| crystal | space group | case | theory | remark | result |
|---|---|---|---|---|---|
| gas-phase dissociative electron attachment e⁻ + SiH2(NHMe2) → SiH2⁻ + HNMe2 | - | - | r2SCAN-D4//ωB97X-D3(BJ) | not checked against measurements | thermochemical threshold energy at 0 K 0.16 eV |
| product complex of the gas-phase ligand exchange Co(tmeda)Cl2 + AlH3 → CoH(tmeda)Cl + AlH2Cl | - | quartet; tmeda: tetramethylethylenediamine | ωB97M-V//ωB97X-D3(BJ) | not checked against measurements | enthalpy at 298 K relative to the separated reactants -131.9 kJ/mol |
| ligand exchange [ZrCl₂(OH)₂(H₂O)₂] + Cl⁻ + H⁺ ⇌ [ZrCl₃(OH)(H₂O)₂] + H₂O in water | - | - | ωB97M-V/SMD//B3LYP-D4 with 12 explicit outer waters plus a DLPNO-CCSD(T) correction found without them | not checked against measurements, and ωB97M-V/SMD's mean absolute error on binding constants is 1.8 log units | log10 of the equilibrium constant at 25 °C 2.0 |
| Br–Au pair (neutral atoms, isolated) | - | lowest electronic state found, head-on collision, by centre-of-mass energy | scalar-relativistic LDA | not checked against measurements | distance of closest approach (at 1000 eV) 0.698 Å; distance of closest approach (at 3000 eV) 0.512 Å |
| amorphous In-Ga-Zn oxide (In:Ga:Zn = 3:1:1) | - | In atom (bonded to 5 O; to 6 O without the defect; 2.39 Å from the defect) at an O vacancy (charge 0; the missing O was bonded to 3 In and 1 Ga; nearest metals Ga at 1.6 Å, In at 1.8 Å, In at 2.4 Å, In at 2.7 Å and In at 3.4 Å) | HSE06 on r2SCAN geometries | such values missed their lab check, which had only other elements; a learned potential made the glass | quadrupole coupling C_Q of ¹¹⁵In -138 MHz |
| gaseous Al2Cl6⁻ | - | doublet, rearranged, anion of: aluminium trichloride dimer | ωB97X-D3(BJ) | - | zero-point energy 0.267 eV; lowest harmonic wavenumber 18 cm-1; highest harmonic wavenumber 553 cm-1 |
| 4H-SiC | P6₃mc, #186 | vacant carbon site paired with a silicon-on-carbon antisite defect, 4H polytype, charge +1, spin 1/2, on the quasi-cubic site of C and the quasi-cubic site of C, about C1 symmetry, nucleus: C with 4 Si at 1.86 to 1.90 Å, 3.78 Å from the atom with the most spin | PBEsol on HSE06 geometries | - | isotropic ¹³C hyperfine coupling a 17.7 MHz; axial ¹³C hyperfine coupling b (A∥ = a + 2b) 5.01 MHz; net spin on the atom (in its Voronoi cell) 0.046 electrons |
| aqueous cleavage of the In-O bond of In(OH)2(H2O)-OSn(OH)3 (a cluster model of an oxide of In, Ga, Zn or Sn, such as IGZO or ITO) by HF | - | 3 further explicit waters, etchant at 1 mol/L, a path on which the metal first binds the new group | PBE0-D3(BJ)/SMD//B3LYP-D4 | this method missed its lab check; the change with temperature is unreliable; the metal has fewer neighbors than in many solids, so may react far more easily than its film; the metal may hold too few waters; ωB97M-V's barriers on metals are below measured ones; forms with a further bridge, which can be much lower, were left out | log10 of the Eyring rate per bond in s⁻¹ (80 °C, 1 mol/L of etchant) 6.2 |
| amorphous oxide of Ga and Zn in the atomic ratio 2:1 | - | O atom (neighbours Ga at 1.80 Å (which has 4 O), Ga at 1.94 Å (5 O), Ga at 1.97 Å (3 O); 2.9 Å from the defect) at an O vacancy holding one H (charge 0; as H on metal; the missing O was bonded to 2 Ga and 2 Zn; nearest metals Ga at 1.9 Å, Zn at 2.1 Å, Ga at 2.1 Å, Zn at 3.2 Å and Ga at 3.2 Å) | r2SCAN | a learned potential made the glass; this form is never the stable one in HSE06 | net s spin on the atom (in its PAW sphere) 0.004 electrons; net p spin on the atom (in its PAW sphere) 0.047 electrons |
| YPdZn | P6̄2m, #189 | r2SCAN structure | HSE06 + Boltzmann transport with a constant mean free path | not checked against measurements | transverse orbital magnetoresistance Δρ/ρ (averaged over three axes, with field times mean free path at 100 T nm) 2.8 %; transverse orbital magnetoresistance Δρ/ρ (averaged over three axes, with field times mean free path at 1000 T nm) 57 %; longitudinal orbital magnetoresistance Δρ/ρ (averaged over three axes, with field times mean free path at 100 T nm) 1.6 %; longitudinal orbital magnetoresistance Δρ/ρ (averaged over three axes, with field times mean free path at 1000 T nm) 27 % |
| gas-phase dissociative electron attachment e⁻ + AlCp → Al⁻ + Cp | - | - | ωB97M-V//ωB97X-D3(BJ) | not checked against measurements | thermochemical threshold energy at 0 K 3.78 eV |
| diamond cubic Si | Fd-3m | Au on Si's site next to interstitial F, net spin 1 μB at charge +1 and 2 μB at charge 0 | HISS | it has rearranged away from the named sites; the spin is unsure; such values missed their lab check | relaxation energy (charge +1, from the geometry of charge 0) 0.12 eV; Huang Rhys factor (charge +1, from the geometry of charge 0) 9.2; effective phonon energy (charge +1, along the +1/0 configuration coordinate) 13 meV; relaxation energy (charge 0, from the geometry of charge +1) 0.12 eV; Huang Rhys factor (charge 0, from the geometry of charge +1) 9.2; effective phonon energy (charge 0, along the +1/0 configuration coordinate) 13 meV |
| vacancy of P beside a vacancy of P in the same plane in free-standing monolayer phosphorene | - | - | HSE06 | depends on the cell's size; not checked against measurements | binding energy (positive if they attract) (between neutral defects) 2.12 eV |
| gaseous BBr3(NCMe) | - | NCMe: acetonitrile | PBE0-D3(BJ) | - | dipole moment 9.35 D; HOMO energy -7.10 eV; calculated HOMO-LUMO gap 5.45 eV; zero-point energy 141.6 kJ/mol; standard entropy at 298 K 414 J/(mol K); harmonic wavenumber of the strongest infrared band 692 cm-1 |
| quartz (SiO₂) | P3₂21, #154 | substitutional scandium on the silicon site, net spin 2 μB at charge +1 and 1 μB at charge 0, in a metastable form at charge +1 | r2SCAN | the same atoms are lower as another defect; one charge would lose its carrier to a band; such values missed their lab check | effective phonon energy (charge +1, along the +1/0 configuration coordinate) 22 meV; relaxation energy (charge 0, from the geometry of charge +1) 0.44 eV; Huang Rhys factor (charge 0, from the geometry of charge +1) 6.4; effective phonon energy (charge 0, along the +1/0 configuration coordinate) 28 meV; emission width at 0 K (electron capture at charge +1) 0.50 eV |
| aqueous complexation reaction [Al(H₂O)₆]³⁺ + NCS⁻ = [Al(NCS)(H₂O)₅]²⁺ + H₂O | - | ligand, in any protonation state: thiocyanate | DLPNO-CCSD(T)/CBS//B3LYP-D4 plus ωB97M-V/SMD solvation with no outer waters | the same calculation in ωB97M-V/SMD missed its lab check; the method's mean absolute error on like measurements is 9.5 log units | log10 of the binding constant at 25 °C 6.6 |
| reaction AlH2(dmap)* → AlH2* + dmap* on Al/Ni-terminated NiAl(110) | - | dmap: 1-dimethylamino-2-propoxide | r2SCAN+rVV10//rev-vdW-DF2 | the same calculation in rev-vdW-DF2 missed its lab check; only an estimate, as no saddle converged | activation barrier from the adsorbed reactant 1.61 eV; energy of the transition state relative to the gas-phase reactant -0.90 eV |
| CHCHCHCHC* → CHCHCHC* + CH* on Rh(111) | - | - | optB88-vdW//rev-vdW-DF2 | the same calculation in rev-vdW-DF2 missed its lab check | activation barrier from the adsorbed reactant 1.14 eV |
| gas-phase reaction WOF4(NHMe2) → WOF4 + HNMe2 | - | - | a collision-limit estimate on r2SCAN-D4//PBE0-D3(BJ) | not checked against measurements | log10 of an upper bound on the high-pressure rate constant in s⁻¹ (200 °C) 5.9; log10 of an upper bound on the high-pressure rate constant in s⁻¹ (300 °C) 8.0; log10 of an upper bound on the high-pressure rate constant in s⁻¹ (400 °C) 9.6 |
| substitutional germanium (Ge_Zn) with additional hydrogen near the a-HfO₂/a-InGaZn₄O₇ heterointerface | - | 2.3 Å into the amorphous InGaZn4O7 from interface 1 | r2SCAN | one site in one model; not checked against measurements | binding energy (positive if bound) relative to interstitial H 5.8 Å into the amorphous InGaZn4O7 (Fermi level at the VBM of amorphous InGaZn4O7) 0.67 eV; binding energy (positive if bound) relative to interstitial H 5.8 Å into the amorphous InGaZn4O7 (Fermi level at the CBM of amorphous InGaZn4O7) 0.67 eV |
| HfF₄(100) surface with one added formula unit of HfF₄ | - | reaction Hf* + F* + HCOOH(g) → Hf(HCOO)* + HF(g) at the added Hf atom (originally bonded to 6 F), 1.52 nm² cell | r2SCAN+rVV10 | not checked against measurements | reaction energy of the ligand's uptake -0.54 eV |
| amorphous Zr2Al2O7 | - | reaction Al-O + NH3 → Al-NH2 + H-O of one molecule with one Al-O bond, at one 1.83 Å bond picked for a low transition state, with the attacked Al bonded to 5 O, and the leaving O to 2 Al and 1 Zr at angles of 111° and 127° to the bond | r2SCAN on r2SCAN+rVV10 geometries | not checked against measurements; a learned potential made the glass; the search is unsure in glasses with a metal | energy of the molecule beside the bond before it reacts (relative to the free gas and the empty glass) 0.01 eV |
| tetragonal BaTiO₃ | - | substitutional aluminum on the barium site, with the pure elements as reservoirs | HSE06 | the perfect host is probably unstable at 0 K; not checked against measurements | formation energy with Fermi level in mid gap 1.10 eV; most stable charge with Fermi level in mid gap 1 e; formation energy with Fermi level at valence band top (charge +1) -0.59 eV; formation energy with Fermi level at valence band top (charge 0) 2.74 eV |
| Cl in place of one Al atom 2.3 Å below the Al-terminated θ-CuAl2(001) surface | - | Cl relaxes off the site | rev-vdW-DF2 | metastable, as a structure with a displaced host atom lies over 1 eV lower | height of Cl above the clean surface's top atoms -3.22 Å; displacement of Cl from the lattice site 1.22 Å; distance from Cl to the nearest Al 2.40 Å; distance from Cl to the nearest Cu 2.81 Å; Bader charge of Cl -1.03 e; largest displacement of a host atom 0.45 Å |